First-principles data

PBEsol+DMFT run on Cs2NaMnH6 (P-3m1), -3% (0001) biaxial strain finished: maximum long-time d-shell magnetic moment in the paramagnetic phase = 2.246 Bohr magnetons, max. d-shell μ_inst = 2.525 Bohr magnetons
PBEsol+DMFT run on A15 V3Pt (Pm-3n) finished: maximum long-time d-shell magnetic moment in the paramagnetic phase = 0.306 Bohr magnetons, max. d-shell μ_inst = 1.905 Bohr magnetons, mass enhancement m*/m = 1.326
PBEsol+DMFT run on Mn14FeCo (P4/mmm) finished: maximum long-time d-shell magnetic moment in the paramagnetic phase = 0.596 Bohr magnetons, max. d-shell μ_inst = 2.101 Bohr magnetons, mass enhancement m*/m = 1.732
PBEsol+DMFT run on ZrCo2As2 (P-3m1) finished: maximum long-time d-shell magnetic moment in the paramagnetic phase = 0.215 Bohr magnetons, max. d-shell μ_inst = 1.416 Bohr magnetons, mass enhancement m*/m = 1.328
PBEsol+DMFT run on IrCo5Ni4 (P3m1), external pressure of 7.5 GPa finished: maximum long-time d-shell magnetic moment in the paramagnetic phase = 0.772 Bohr magnetons, max. d-shell μ_inst = 1.620 Bohr magnetons, mass enhancement m*/m = 1.999
PBEsol+DMFT run on ordered Ba0.5Ca0.5Ta0.5Nb0.5O3 (F-43m) finished: maximum long-time d-shell magnetic moment in the paramagnetic phase = 0.314 Bohr magnetons, max. d-shell μ_inst = 1.566 Bohr magnetons, mass enhancement m*/m = 1.242
PBEsol+DMFT run on MnCr6Al5 (Cmmm) finished: maximum long-time d-shell magnetic moment in the paramagnetic phase = 2.489 Bohr magnetons, max. d-shell μ_inst = 3.010 Bohr magnetons
PBEsol+DMFT run on TiAu2Zn (P4/mmm) finished: maximum long-time d-shell magnetic moment in the paramagnetic phase = 0.551 Bohr magnetons, max. d-shell μ_inst = 1.728 Bohr magnetons, mass enhancement m*/m = 1.448